Calculated properties

DFT (PBEsol) run on Al1 Au1 Te2 (R3m, No. 160), (11-20) slab, 4.5 Å thick finished: distance between the film's outermost nuclei = 3.432 Å
DFT (r2SCAN) run on Co1 Ge1 Ni1 Si1 (Pmm2, No. 25), (110) slab, 8.9 Å thick (remark: doubtful: the cells may differ in a second way, such as a distortion that only some of them made, so their differences needn't come from the stated change) finished: distance between the film's outermost nuclei = 7.098 Å
DFT (PBEsol) run on rhombohedral NaNbO3 (R3c, No. 161), (11-20) slab, 8.2 Å thick (remark: doubtful) finished: distance between the film's outermost nuclei = 8.711 Å, shortest distance between two atoms = 1.755 Å
DFT (PBE) run on Cu1 H2 Li1 (I-42d, No. 122), (110) slab, 4.5 Å thick finished: distance between the film's outermost nuclei = 3.536 Å, shortest distance between two atoms = 1.594 Å
DFT (PBEsol) run on Hg (P6_3/mmc, No. 194), (11-20) slab, 11.4 Å thick finished: distance between the film's outermost nuclei = 9.595 Å, shortest distance between two atoms = 3.086 Å
DFT (PBEsol) run on Fe1 H1 Se2 (Pnma, No. 62), (100) slab, 11.9 Å thick (remark: doubtful) finished: distance between the film's outermost nuclei = 10.85 Å, shortest distance between two atoms = 1.591 Å
DFT (PBEsol) run on Cl1 Cs1 F1 H1 (Ima2, No. 46), (010) slab, 10.3 Å thick finished: distance between the film's outermost nuclei = 8.651 Å, shortest distance between two atoms = 1.011 Å
DFT (PBEsol) run on monoclinic NaOH, (010) slab, 6.7 Å thick finished: distance between the film's outermost nuclei = 5.891 Å, shortest distance between two atoms = 0.975 Å
DFT (PBE) run on Ni2H (R-3m), (11-20) surface, 3.8 Å film finished: distance between the film's outermost nuclei = 2.538 Å, shortest distance between two atoms = 1.774 Å
DFT (r2SCAN) run on fluorite-type ScH2 (Fm-3m, No. 225), (110) slab, 5.0 Å thick finished: distance between the film's outermost nuclei = 3.628 Å, shortest distance between two atoms = 1.970 Å
DFT (PBEsol) run on β-PbF2, (111) slab, 13.6 Å thick finished: distance between the film's outermost nuclei = 11.53 Å
DFT (PBEsol) run on ferroelectric orthorhombic ZrO2, (100) slab, 10.5 Å thick finished: distance between the film's outermost nuclei = 9.796 Å